K$_{4}$AgAuSb$_{2}$ (C2/m, no. 12) by DFT (PBEsol) => electron effective mass 0.32 m_e
TiPt2S2Se4, sheet by GFN1-xTB (tight binding) (remark: doubtful) => electron effective mass 4.97 m_e
Sn$_{2}$Pt$_{2}$Se$_{5}$S$_{3}$, sheet by GLLB-SC (remark: doubtful: differences from other cells or methods may come from unequal k-meshes, smearings or other settings) => electron effective mass 0.51 m_e
NaLiTaNbO$_{6}$ (C2, no. 5) by DFT (PBEsol) (remark: doubtful) => electron effective mass 2.85 m_e
Si2AsP3O14 (P1) by DFT (PBE) => electron effective mass 0.74 m_e
α-SnSe (Pnma, no. 62) by GLLB-SC => electron effective mass 0.17 m_e
La2FeAlO6 (R-3) by DFT (r2SCAN) (remark: not the ground state; doubtful) => electron effective mass 2.87 m_e
Ca$_{4}$SnPbO$_{8}$ (P2/m, no. 10) by PBE+D3 => electron effective mass 0.41 m_e